{"formula": "Pt2ScLaSi2", "sg": "#164", "xc": "r2SCAN meta-GGA", "calculated E_gap [eV]": 0.00}
{"formula": "Sn3Pt2PdYLa2", "sg": "#38", "xc": "r2SCAN meta-GGA", "single-crystal elastic constant C11 [GPa]": 152, "single-crystal elastic constant C12 [GPa]": 80.0, "single-crystal elastic constant C13 [GPa]": 76.5, "single-crystal elastic constant C22 [GPa]": 153, "single-crystal elastic constant C23 [GPa]": 61.8, "single-crystal elastic constant C33 [GPa]": 157}
{"formula": "NbCo2Ni", "sg": "R-3m", "xc": "r2SCAN meta-GGA", "volumetric mass density [g/cc]": 9.41}
{"formula": "(NH4)2CdNi(SCN)6", "sg": "#14", "xc": "r2SCAN+rVV10", "mh at 8° to the (001) plane normal [m_0]": 1.7, "effective mass of holes at 8° to the a-axis [m_0]": 3.8, "hole eff. mass (b direction) [m_0]": 5.9}
{"formula": "K2HF", "sg": "#166", "xc": "r2SCAN meta-GGA", "mean atoms-in-molecules (AIM) basin volume for K [Å^3]": 21.6, "mean atoms-in-molecules (AIM) basin volume for H [Å^3]": 19.5, "mean atoms-in-molecules (AIM) basin volume for F [Å^3]": 18.8}
{"formula": "PuZn3Cs2F12", "sg": "#12", "xc": "r2SCAN+U", "average QTAIM charge of Cs [e]": 0.94, "average QTAIM charge of Zn [e]": 1.52, "average QTAIM charge of Pu [e]": 2.75, "average QTAIM charge of F [e]": -0.77}
{"formula": "RhCuK2Br6", "sg": "#225", "xc": "HSE06 hybrid DFT", "calculated E_gap [eV]": 1.02}
{"formula": "NiRu5Ga6", "sg": "Immm", "xc": "r2SCAN meta-GGA", "CIELAB lightness L*": 72, "a* (CIELAB colour)": -3, "CIE 1976 b* coordinate": 2, "C*": 3}